DFT results

Formula, Space group, System, Functional, Remark, Result
amorphous In-Zn oxide (In:Zn = 5:1), -, "O atom (bonded to 3 In and 1 Zn; 2.89 Å from the defect) at an O vacancy with one H 3.7 Å away (charge -1; as H on metal; the missing O was bonded to 3 In; the metals nearest to the vacant site are In at 1.9 Å, In at 2.0 Å, In at 2.4 Å, In at 2.7 Å and Zn at 4.0 Å)", LAK on r2SCAN geometries, "such values missed their lab check; a learned potential made the glass; the structure isn't a minimum in HSE06; it may ionize in a larger cell; metals trap two of the electrons, and in HSE06 such forms are almost never as stable as charge +1", oxygen-17 quadrupolar coupling C_Q 1.18 MHz
atomic N on OCH3-functionalized α-cristobalite SiO2(101) (4.9 OCH3/nm²), -, coverage 0.61 per nm², RPBE-D3//r2SCAN+rVV10, "not checked against measurements; at best metastable, as a reacted form is lower in r2SCAN+rVV10", binding energy to the surface (negative if bound) -0.08 eV; binding energy relative to ½ N2 (negative = more stable than ½ N2) 4.98 eV
"hydroxylated monoclinic HfO2(-111), with 2.3 terminal OH, 2.3 bridging OH and 2.3 H2O per nm²", -, "Cl atom (bonded to Hf of the surface; accepting an H bond from O; Cl-surface Hf 2.60 Å) of reacted Si2Cl6 (split into Cl4Si2 (on O) and 2 × Cl (on Hf)), coverage 0.76 per nm²", PBEsol ΔSCF on r2SCAN+rVV10 geometries, not checked against measurements; other products may be lower, "E_B(Cl 2p3/2) − E_B(Cl 2p3/2, Cl bonded to Si in Si2Cl6 gas) -3.20 eV"
bare Si(100) p(2x2) slab with tilted dimers, -, "one impact of a neutral 25 eV N atom, incident along the normal, on a line that passes 1.79 Å from Si at the top and 0.84 Å from Si 1.4 Å below the top, slab at 0 K", r2SCAN molecular dynamics, "one trajectory, not a mean", "residual kinetic energy of the retained atoms when the run ends at 324 fs 8.23 eV; rise in the system's potential energy when the run ends at 324 fs 11.24 eV; energy transferred to the surrounding solid, modelled by damping, over the full 324 fs trajectory 5.21 eV"
alpha-aluminum(III) oxide, R-3c, "carbon incorporated on the oxygen sublattice complexed with silicon incorporated on the aluminum sublattice (C_O–Si_Al), in its lowest form at each charge", r2SCAN meta-GGA, not checked against measurements, "algebraically smallest eigenvalue of P_ij, the elastic dipole tensor, in the -1 charge state with E_F at the valence-band edge (positive if the crystal expands) 1.4 eV; middle of the three eigenvalues of the elastic dipole P, charge state q = -1, Fermi level pinned at the VBM, P > 0 for expansion 9.7 eV; largest principal elastic dipole component, q = -1, Fermi level referenced to and set at the VBM (positive sign for lattice dilation) 13.3 eV"
the reaction SiH3OC(CH3)(CHC(CH3)(O))* → acac* + SiH3* on Ir(100), -, acac: acetylacetonate, optB88-vdW//rev-vdW-DF2, "the same calculation in rev-vdW-DF2 missed its lab check; a lower, chelated state may have been missed; the path may rise further; it probably has a faster way to split; only an estimate, as no saddle converged; a reactant or product has no intact minimum; further bonds break past the saddle", E_a from the adsorbed reactant 0.14 eV
amorphous InGaZnO4 cooled from the melt at 3 K/ps, -, "O atom (bonded to 1 In, 1 Ga and 1 Zn at 1.82 to 2.07 Å) (the lower in coupling of 2 such), defect-free, quenched sample 6", LAK on r2SCAN geometries, such values missed their lab check; a learned potential made the glass, oxygen-17 quadrupolar coupling C_Q 4.29 MHz
4H-SiC, P63mc, "H on C's site, 4H polytype, quasi-cubic (k) C site, charge -1, H relaxed off the site", r2SCAN meta-GGA, "rough, as a distortion around the defect is nearly unstable", radial force constant for the shortest H–Si contact (counting Si atoms neighbouring H or its unrelaxed site) 9.0 eV/Å²; H–Si stretching force constant for the 2nd nearest Si atom among the neighbors of H and of its initial site 2.5 eV/Å²; k_stretch(H–Si) for the 3rd closest Si to H among those adjacent to it or to its initial site 1.1 eV/Å²; radial force constant for the shortest H–C contact (counting C atoms neighbouring H or its unrelaxed site) 2.2 eV/Å²; H–Si bond-stretching force constant (4th closest Si atom among the neighbours of H and of its original site) 0.8 eV/Å²
β-Si3N4(0001) with 6.0 NH2 and 6.0 NH per nm², -, "etch step (*N)SiF3 + Cl2(g) → *NCl + SiClF3(g) (Cl2 breaking the last Si-N back bond; once the site has reacted with 2 HF; the site also has a dative bond), 1.50 nm² cell", r2SCAN+rVV10, not checked against measurements; other bonds change too; the reference surface relaxed to a lower form, reaction energy from separated reactants to separated products 0.01 eV
amorphous oxide of In and Zn in the atomic ratio 1:2, -, "O atom (bonded to 2 In and 2 Zn; 3.65 Å from the defect) at interstitial H (charge -1; as a hydroxyl; nearest metals Zn at 2.4 Å, Zn at 2.5 Å, In at 2.9 Å, Zn at 3.0 Å and In at 3.1 Å)", r2SCAN meta-GGA, "not checked against measurements; a learned potential made the glass; it may ionize in a larger cell; metals trap two of the electrons, and in HSE06 such forms are almost never as stable as charge +1; includes a lasting rearrangement of the glass; without the cell's charged background, about 0.2 eV higher per unit of positive charge; with the core hole its sign may differ", "O 1s binding energy shift without final-state effects, relative to the O average in the defect-free film -0.43 eV; initial-state O 1s core-level shift (CLS) from the same atom's binding energy in the pristine structure -0.40 eV"
amorphous As2Se3, -, "one CH4 molecule, at one cell's lowest site, centred 2.72 Å from the nearest atom of the undisturbed glass, closest contact H to Se 3.02 Å", r2SCAN on r2SCAN+rVV10 geometries, not checked against measurements; a learned potential made the glass, energy of solution from the gas phase (negative if energetically favourable) 0.02 eV
Ge(100)-2×1 with each dimer capped by one OH and one H and all OH aligned along one side of the row, -, "etch step (*Ge)2(*GeH)Ge(OH) + HF(g) → (*Ge)2GeF(OH) + *GeH2 (HF breaking the Ge-Ge dimer bond), at the Ge that starts bonded to O at 1.80, Ge at 2.44, Ge at 2.45 and Ge at 2.51 Å, whose 2.51 Å bond breaks, 1.28 nm² cell", transition-state theory on rev-vdW-DF2//r2SCAN+rVV10, r2SCAN+rVV10 missed its lab check on barriers, log10 of the reaction rate per free site in s⁻¹ from the gas phase at 1 Torr and 250 °C -4.3; log10 of the reaction rate per free site in s⁻¹ from the gas phase at 1 Torr and 600 °C -1.2; log10(k/s⁻¹) for barrier crossing from the adsorbed state at 25 °C -12.3; log10(k/s⁻¹) for barrier crossing from the adsorbed state at 250 °C -1.2; log10(k/s⁻¹) for barrier crossing from the adsorbed state at 600 °C 4.8
alpha-tellurium(IV) oxide, -, "iridium incorporated on the tellurium sublattice (Ir_Te), with the pure elements as reservoirs", HSE06 hybrid DFT, a hybrid suits this metal reservoir poorly; not checked against measurements, formation energy (E_F = E_g/2) 2.71 eV; defect charge state q (E_F at midgap) -1 e; defect formation energy of the +2 charge state for E_F at the valence band edge 1.16 eV; defect formation energy of the +1 charge state for E_F at the valence band edge 1.82 eV; defect formation energy of the 0 charge state for E_F at the valence band edge 3.12 eV; defect formation energy of the -1 charge state for E_F at the valence band edge 4.80 eV
the reaction (CH3)3CNH2* → CH3C(CH2)(CH3)NH2* + H* on Rh(111) precovered with 1.9 (MeCp) per nm², -, 1.57 nm² cell, harmonic transition-state theory on rev-vdW-DF2, "this method missed its lab check on clean surfaces' barriers; may be too fast, as any rise to the separated fragments isn't counted", log10 of the forward rate coefficient in s⁻¹ at 200 °C 4.8; log10 of the forward rate coefficient in s⁻¹ at 300 °C 6.1; log10 of the forward rate coefficient in s⁻¹ at 400 °C 7.0